Simulation summary

Task: estimate the HSE06-D3(BJ)//r²SCAN+rVV10 result for the reaction N-H* + AlMe2(OiPr) → N-AlMe2* + iPrOH (AlMe2(OiPr) = isopropoxodimethylaluminium) on amorphous Si3N4 surface with 4.3 NH2 nm⁻² and 4.3 NH nm⁻² (surface cell area 1.16 nm²) (remark: r2SCAN+rVV10 missed its lab check on barriers; a lower path may exist; its edge-sharing tetrahedra may be unusually reactive; one patch of a glass that a learned potential made; the slab has a lower form).
Answer: barrier height measured from the adsorbed state 0.70 eV and transition-state level, with the zero of energy at the separated reactants -1.41 eV

Q: What does optB88-vdW//r²SCAN+rVV10 give for the reaction Ru(EtCp)(NC4H4) → C11H12NRu* + H* (by C-H scission; Ru(EtCp)(NC4H4) = (ethylcyclopentadienyl)(pyrrolyl)ruthenium) on Cu2O(100) with 5.6 bridging OH/nm² (model of native copper oxide) (surface cell area 1.43 nm²) (remark: r2SCAN+rVV10 missed its lab check on barriers)?
A: The barrier height measured from the adsorbed state is 1.60 eV and the transition-state level, with the zero of energy at the separated reactants is 0.39 eV.